Calculated properties

Si3Ge5 (Pmm2, #25) by GFN1-xTB (tight binding) => lowest q = 0 optical phonon frequency ν_opt (minus sign if imaginary) 67.31 cm^-1
Cd4S3Te (P3m1), -3.6% biaxial strain in the (0001) plane, other dimensions held by PET-MAD-S 1.6 (machine-learned potential) => lowest q = 0 optical phonon frequency ν_opt (minus sign if imaginary) 20.11 cm^-1
Ag2TaNbO6 (silver tantalum niobium oxide) (Amm2, #38) by revPBE => lowest q = 0 optical phonon frequency ν_opt (minus sign if imaginary) 36.17 cm^-1
AgCuS (silver copper sulfide) (Cmcm, #63) by GGA-PBEsol (remark: doubtful: it relaxed to a cell whose proportions differ from the given one's by over 8%) => lowest q = 0 optical phonon frequency ν_opt (minus sign if imaginary) 22.23 cm^-1
Ni-Ag-In compound Ni2AgIn (P-6m2, #187) by MACE-MPA-0 (machine-learned potential) => lowest q = 0 optical phonon frequency ν_opt (minus sign if imaginary) 41.85 cm^-1
anatase TiO2 (I41/amd), -1.2% uniaxial strain along [001] by rev-vdW-DF2 => lowest q = 0 optical phonon frequency ν_opt (minus sign if imaginary) 121.2 cm^-1
1T-SnSe2, +1.5% (0001) biaxial strain by rev-vdW-DF2 => lowest q = 0 optical phonon frequency ν_opt (minus sign if imaginary) 123.5 cm^-1
B1 LiCl, +2% (001) biaxial strain by PBE+D4 => lowest q = 0 optical phonon frequency ν_opt (minus sign if imaginary) 146.6 cm^-1
HfSc3N4 (hafnium scandium nitride) (Pm-3m, #221), under uniaxial strain of +3% in the [001] direction by r²SCAN => lowest q = 0 optical phonon frequency ν_opt (minus sign if imaginary) 171.5 cm^-1
CoC2N2S2, two-dimensional structure by GGA-PBE => lowest q = 0 optical phonon frequency ν_opt (minus sign if imaginary) -69.97 cm^-1
Fe-Co-Pt compound FeCo2Pt4 (R-3m, #166) by EAM (force field) => lowest q = 0 optical phonon frequency ν_opt (minus sign if imaginary) 38.47 cm^-1
Pt5PdGe2Si (Amm2, #38) by PET-OMat-S (machine-learned potential) => lowest q = 0 optical phonon frequency ν_opt (minus sign if imaginary) 43.59 cm^-1